DFT results

- bare Mo(110), surface Mo atom (bonded to 10 Mo, and to 2 C and Co of the adsorbate; 0.2 Å above the adsorbate-free surface's top heavy atom) beside intact adsorbed dicobalt hexacarbonyl tert-butylacetylene, coverage 0.65 per nm²: r2SCAN ΔSCF on r2SCAN+rVV10 geometries (remark: its lab check passed, but had no case like this; partly dissociated, with a bond stretched by over 18%) Mo 3d5/2 core-level binding energy (CLBE, Fermi-level reference, aligned to one measured peak) 227.98 eV, Mo 3d5/2 relative binding energy (substrate line set to zero) 0.08 eV, Mo 3d5/2 XPS shift due to initial-state effects, measured from the substrate's own peak 0.22 eV, core-hole screening contribution to the Mo 3d5/2 BE shift relative to the substrate signal -0.14 eV